First-principles data

[harmonic transition-state theory on rev-vdW-DF2] CO* dissociation to C* and O* on the Ni/Si termination of NiSi(111) (remark: this method missed its lab check on barriers; the surface itself rearranges): log10 of the site-normalized backward rate constant in s⁻¹ at unit coverages, 300 °C = -4.3
[RPBE//rev-vdW-DF2] SiHF₂ adsorbed on the Ru(0001) surface (remark: the same calculation in rev-vdW-DF2 missed its lab check): ΔEf (vs. HF(g), SiH₄(g), H₂(g)) = -3.57 eV
[r2SCAN+rVV10] single-atom K on a suspended graphene sheet with a 4O-substituted divacancy rim, at its landing site (remark: this method missed its lab check): out-of-plane distance from the center plane of the sheet = 1.86 Å
[DFT-r2SCAN] Ti₂AlC [P6₃/mmc, #194], migration of the boron interstitial, at the highest-energy saddle point for 3D diffusion, B coordinated by 1 C and 2 Ti: Bader charge on B = -0.46 e, V_Bader(B) = 9.7 Å³
[ωB97M-V/SMD//B3LYP-D4] wet-etch step in which H₃PO₄ in water breaks the Si-O bond of the SiO₂ cluster model SiF₃-OSi(OH)₂F, extra explicit waters: 3, etchant: 1 M, mechanism: associative, path: alternative to the lowest found (remark: this method missed its lab check): maximum Gibbs energy rise from the reactants or any minimum to a later transition state at 25 °C = 48.9 kJ/mol
[ωB97M(2)//PBE0-D3(BJ)] gas-phase reaction ZrCp2Cl2 + H2O → ZrCpCl2(OH) + CpH (remark: not checked against measurements; the barrier from the reactants' complex may be much higher): one-step activation enthalpy at 298 K relative to the separated reactants = 102.2 kJ/mol
[ωB97M-V//r2SCAN+rVV10] adsorbed AsH₃ on alpha-quartz SiO₂(0001), 9.7 geminal SiOH/nm², not dissociated, surface concentration 0.70E14 cm-2 (remark: the same calculation in r2SCAN+rVV10 missed its lab check): adsorption energy E_ads (negative = exothermic) = -0.25 eV
[PBE0-D3(BJ)//ωB97X-D3(BJ)] gas-phase dissociation SiF3(hfac) → SiF2(hfac) + F, hfac: hexafluoroacetylacetonato (remark: not checked against measurements): D_0 = 4.21 eV
[r2SCAN+rVV10] unsupported w-GaN(0001) film (P6_3mc, 10 cation layers), without adsorbed species (remark: this method missed its lab check; the relaxation didn't fully converge): bulk-referenced out-of-plane strain between cation planes 1 and 2 (labeled from the face with positive bound polarization charge) = 1.7 %, bulk-referenced out-of-plane strain between cation planes 2 and 3 (labeled from the face with positive bound polarization charge) = -0.1 %, bulk-referenced out-of-plane strain between cation planes 3 and 4 (labeled from the face with positive bound polarization charge) = -0.2 %, bulk-referenced out-of-plane strain between cation planes 4 and 5 (labeled from the face with positive bound polarization charge) = -0.3 %, bulk-referenced out-of-plane strain between cation planes 5 and 6 (labeled from the face with positive bound polarization charge) = -0.3 %, bulk-referenced out-of-plane strain between cation planes 6 and 7 (labeled from the face with positive bound polarization charge) = -0.4 %
[r2SCAN-D4//ωB97X-D3(BJ)] ion-pair production in the gas phase (e + AgCl(N₂) → N₂⁺ + AgCl⁻ + e) (remark: not checked against measurements): 0 K thermochemical threshold energy = 14.58 eV
[DFT-r2SCAN] a Si vacancy with added 4 H near the interface of nitrided SiO2 on 4H-SiC(11-20), 2.2 Å into the 4H-SiC from interface 1 (remark: one site in one model; this method missed its lab check): carbon-hydrogen bond length, charge state 0 = 1.082 Å, ν̃_harm(C-H), charge state 0 = 3177 cm^-1, anharmonic C–H stretch-mode frequency at charge state 0 = 3059 cm^-1, harmonic ω(C-D) at charge state 0 = 2332 cm^-1, ν_anh(C-D), charge 0 = 2269 cm^-1
[DFT-HSE06] wurtzite ZnO, C_{O} center, charge -1, spin 1/2, about C1 symmetry, nucleus: Zn with 1 C at 1.97 Å and 3 O at 2.00 to 2.04 Å, 1.97 Å from the atom with the most spin (remark: the isotropic part lacks core polarization): ⁶⁷Zn principal hyperfine coupling constant (smallest in magnitude) = 45.5 MHz, intermediate-magnitude principal value of the ⁶⁷Zn hyperfine tensor = 48.8 MHz, ⁶⁷Zn HFC tensor eigenvalue of greatest magnitude = 66.1 MHz
[HSE06 on r2SCAN geometries] InGaZnO₄ (amorphous, quench rate = 270 K/ps), Zn atom (bonded to 4 O; 1.94 Å from the defect) at an O vacancy (charge +2; the missing O was bonded to 2 In and 2 Zn; nearest metals Zn at 1.6 Å, Zn at 1.9 Å, In at 2.5 Å, In at 2.6 Å and Ga at 3.0 Å) (remark: such values missed their lab check; a learned potential made the glass; includes a lasting rearrangement of the glass): ⁶⁷Zn NQCC (C_Q) = 21.2 MHz
[TASK on r2SCAN geometries] Sb-doped InGaZnO₄ (R3m, 4% of Ga sites, 4.9×10²⁰ cm⁻³), Ga/Zn layer-ordered crystal, periodic neutral dopants, pristine r2SCAN cell, no SOC (remark: not checked against measurements): v_doped/v_undoped (conduction band velocity, supercell folding corrected, at the filling level for one electron per dopant) = 0.93, spectral weight retained by the unfolded CB at the energy that one electron per dopant would fill it to = 85 %, antimony admixture in the conduction band at the level reached if each dopant gave one electron = 2.5 %, contribution of the replaced host atom to the conduction band before doping, at the Fermi level for one electron per dopant = 0.8 %
[r2SCAN+rVV10] rutile TiO2 with 2 Al for Ti and 1 O vacancy in 8 formula units, lowest arrangement found, (101) film at +1% biaxial strain, space group P1, the ideal rutile cell's axes (remark: not checked against measurements; undoped rutile TiO2 comes out much too soft; includes local shifts around the defects): avg. Ti polar shift ∥ a = 0.045 Å, average polar displacement of Ti along b = 0.044 Å, mean Ti polar displacement along the c axis = 0.042 Å, polarization P from ionic displacements and formal charges = 13.8 μC cm⁻²
[ωB97M-V//ωB97X-D3(BJ)] O⁻ + SeOBr₂⁺ ion-pair channel of gas-phase SeO₂Br₂ under electron impact (remark: not checked against measurements; unsure, as CCSD(T) disagrees): 0 K thermochemical threshold energy = 11.03 eV
[DFT-HSE06] alpha-Al₂O₃ [R3̄c, #167], Se_{O} center, spin magnetic moments of 1 and 0 μB in charge states +5 and +4, respectively (remark: it has rearranged away from the named sites; an unsure charge correction): E(4+/5+) - E_VBM = 1.08 eV, E_CBM - E(4+/5+) = 7.04 eV
[RPBE] titanium solute at the Σ11[11̄0](113) symmetrical tilt grain boundary in face-centered cubic aluminum, A = 0.93 nm² per solute (remark: the same calculation in r2SCAN missed its lab check; may depend on the cell's size): energy change on moving the solute from a substitutional site in bulk Al to the most stable segregation site = -0.06 eV
[harmonic transition-state theory on optB88-vdW//rev-vdW-DF2] splitting of surface-bound MoCl into adsorbed molybdenum and chlorine atoms on Mo(111) (remark: the same calculation in rev-vdW-DF2 missed its lab check on barriers): log₁₀ of the forward rate constant kf (s⁻¹) at 200 °C = 8.5, log₁₀ of the forward rate constant kf (s⁻¹) at 300 °C = 9.2, log₁₀ of the forward rate constant kf (s⁻¹) at 400 °C = 9.7, log10 of the site-normalized backward rate constant in s⁻¹ at unit coverages, 300 °C = 10.0
[r2SCAN+rVV10] initially bare TiN(111), ending in Ti, after replacing 1.1 N per nm² by 3 Cl each, cell area 0.93 nm² (remark: its electronic state is in doubt): E_vac − EF = 4.28 eV, modification-induced work function change, ΔΦ = -0.29 eV
[DFT-PBEsol] GaN (wurtzite), Zn content 16.7% and Zr content 16.7% of cation sites, (0001) film, 0% epitaxial strain, one Ga₃₂Zn₈Zr₈N₄₈ SQS supercell (remark: the same calculation in r2SCAN+rVV10 missed its lab check): ε∞ (E ⊥ c) = 6.71, ε∞ parallel to c = 6.91
[optB88-vdW//rev-vdW-DF2] the reaction Al(CH3CH(CH2)CH3)I2* → AlI2* + CH3CH(CH2)CH3* on Al-terminated θ-CuAl2(001) (remark: the same calculation in rev-vdW-DF2 missed its lab check): energy barrier for the surface reaction from the adsorbed initial state = 0.96 eV, energy of the activated complex relative to the reactant in the gas phase = -1.28 eV
[PBEsol on rescaled r2SCAN geometries] Ir [Fm3̄m, #225], Nᵢ center, most stable position, N coordination: 4 Ir, N source: N₂(g) (remark: the same calculation in r2SCAN missed its lab check on heats of solution): solution energy without ZPE correction = 2.85 eV, E_sol incl. r2SCAN ZPE = 2.91 eV
[r2SCAN+rVV10] MFM capacitor at V = 0 (film: Pca21 Hf₀.₅Zr₀.₅O₂ (001), both electrodes: TiN (111) with Ti termination), 8 cation planes thick, ordered alloy, rock-salt TiN strained to fit the film, abrupt single-domain model, polarization counted from cubic fluorite, with 1/2 N added for each outermost cation at its top interface, polarized toward the top interface, planes counted from the interface that the polarization points away from (remark: not checked against measurements): g(EF) for cation layer 1 = 0.23 per eV per cation, g(EF) for cation layer 2 = 0.014 per eV per cation, g(EF) for cation layer 3 = 0.0023 per eV per cation, g(EF) for cation layer 4 = 0.0012 per eV per cation, g(EF) for cation layer 5 = 0.0074 per eV per cation, g(EF) for cation layer 6 = 0.094 per eV per cation